{"formula": "Fe3Ir(0001)", "sg": "No. 166", "case": "film 5.1 angstroms in thickness", "xc": "DFT (PBEsol)", "nearest-neighbor distance averaged over all atoms [Å]": 2.382, "slab thickness between the outermost nuclei [Å]": 3.707, "shortest nearest-neighbor distance [Å]": 2.358}
{"formula": "YMnGe(001)", "sg": "No. 129", "case": "film 14.3 angstroms in thickness", "xc": "DFT (PBEsol)", "nearest-neighbor distance averaged over all atoms [Å]": 2.613, "slab thickness between the outermost nuclei [Å]": 11.69, "shortest nearest-neighbor distance [Å]": 2.471}
{"formula": "SrSnS2(010)", "sg": "No. 11", "case": "film 10.4 angstroms in thickness", "xc": "DFT (PBEsol)", "nearest-neighbor distance averaged over all atoms [Å]": 2.717, "slab thickness between the outermost nuclei [Å]": 8.165, "shortest nearest-neighbor distance [Å]": 2.453}
{"formula": "cadmium selenide(100)", "sg": "No. 136", "case": "film 11.1 angstroms in thickness", "xc": "HSE06 hybrid DFT", "nearest-neighbor distance averaged over all atoms [Å]": 2.599, "slab thickness between the outermost nuclei [Å]": 8.774, "shortest nearest-neighbor distance [Å]": 2.541}
{"formula": "YbNi4P2(001)", "sg": "No. 136", "case": "film 7.1 angstroms in thickness", "xc": "r2SCAN meta-GGA", "nearest-neighbor distance averaged over all atoms [Å]": 2.292, "slab thickness between the outermost nuclei [Å]": 5.714, "shortest nearest-neighbor distance [Å]": 2.175}
{"formula": "RbNa4I5", "sg": "C2/m", "case": "(100) surface, 13.4 Å film", "xc": "HSE06 hybrid DFT", "nearest-neighbor distance averaged over all atoms [Å]": 3.190, "slab thickness between the outermost nuclei [Å]": 12.52, "shortest nearest-neighbor distance [Å]": 3.090}
{"formula": "TiNi3Zn2(110)", "sg": "No. 123", "case": "film 7.7 angstroms in thickness", "xc": "r2SCAN meta-GGA", "nearest-neighbor distance averaged over all atoms [Å]": 2.446, "slab thickness between the outermost nuclei [Å]": 6.455, "shortest nearest-neighbor distance [Å]": 2.372}
{"formula": "Ag2Sn3Se8(100)", "sg": "No. 12", "case": "film 12.5 angstroms in thickness", "xc": "r2SCAN meta-GGA", "nearest-neighbor distance averaged over all atoms [Å]": 2.672, "slab thickness between the outermost nuclei [Å]": 9.829, "shortest nearest-neighbor distance [Å]": 2.624}
{"formula": "Cs2HgF4", "sg": "I4/mmm", "case": "(001) surface, 14.2 Å film", "xc": "HSE06 hybrid DFT", "nearest-neighbor distance averaged over all atoms [Å]": 2.496, "slab thickness between the outermost nuclei [Å]": 11.75, "shortest nearest-neighbor distance [Å]": 2.222}
{"formula": "BaPtAuBiSb(100)", "sg": "No. 11", "case": "film 9.8 angstroms in thickness", "xc": "r2SCAN meta-GGA", "nearest-neighbor distance averaged over all atoms [Å]": 2.862, "slab thickness between the outermost nuclei [Å]": 8.242, "shortest nearest-neighbor distance [Å]": 2.595}
{"formula": "Mn3IrSi", "sg": "P213", "case": "(001) surface, 12.5 Å film", "xc": "DFT (PBEsol)", "remark": "doubtful", "nearest-neighbor distance averaged over all atoms [Å]": 2.396, "slab thickness between the outermost nuclei [Å]": 11.66, "shortest nearest-neighbor distance [Å]": 2.291}
{"formula": "Pb5S4Se(100)", "sg": "No. 87", "case": "film 9.4 angstroms in thickness", "xc": "r2SCAN meta-GGA", "nearest-neighbor distance averaged over all atoms [Å]": 2.766, "slab thickness between the outermost nuclei [Å]": 8.319, "shortest nearest-neighbor distance [Å]": 2.702}